Computed values

Formula & Space group & System & Theory & Result & observed \\
\hline
AcAlO3 & Pm-3m & temperature: 300 & DFT-HSE06 & κ_L along c at 300 K (HSE06, phonon BTE) 15.09 W/(m K) & - \\
ordered Ge0.5Si0.5 & R-3m & temperature: 300 & DFT-HSE06 & κ_L along c at 300 K (HSE06, phonon BTE) 83.68 W/(m K); HSE06 gain in phonon thermal conductivity at 300 K on removing isotope scattering 17.8 % & - \\
zircon (ZrSiO4) & - & temperature: 300 & DFT-HSE06 & κ_L along c at 300 K (HSE06, phonon BTE) 23.73 W/(m K) & thermal conductivity = 4.05 W/(m K) (zircon, single crystal, along c, 311 K, natural mineral, high vacuum apparatus) \\
Zn2Be11S12 & C2 & temperature: 300 & DFT-HSE06 & κ_L along c at 300 K (HSE06, phonon BTE) 4.90 W/(m K) & - \\
tantalum borate (TaBO4) & I4_1/amd & temperature: 300 & DFT-HSE06 & κ_L along c at 300 K (HSE06, phonon BTE) 55.58 W/(m K) & - \\
ZnCoRhO4 & P4_122 & temperature: 300 & DFT-HSE06 & κ_L along c at 300 K (HSE06, phonon BTE) 50.28 W/(m K) & - \\
orthorhombic zinc germanium nitride & Pna2_1 & temperature: 300 & DFT-HSE06 & κ_L along c at 300 K (HSE06, phonon BTE) 68.21 W/(m K) & - \\
Rh2WO6 & P-31m & temperature: 300 & DFT-HSE06 & κ_L along c at 300 K (HSE06, phonon BTE) 29.21 W/(m K) & - \\
ZnBe2V2O8 & P-3 & temperature: 300 & DFT-HSE06 & κ_L along c at 300 K (HSE06, phonon BTE) 5.20 W/(m K) & - \\
BeAlAsPo & R3m & temperature: 300 & DFT-HSE06 & κ_L along c at 300 K (HSE06, phonon BTE) 36.86 W/(m K) & - \\
Be2AlVO6 & P-1 & temperature: 300, grain: 20 & DFT-HSE06 & κ_L along c at 300 K (HSE06, phonon BTE) 11.17 W/(m K) & - \\
Rb2YF5 & Pnma & temperature: 300 & DFT-HSE06 & κ_L along c at 300 K (HSE06, phonon BTE) 0.70 W/(m K) & - \\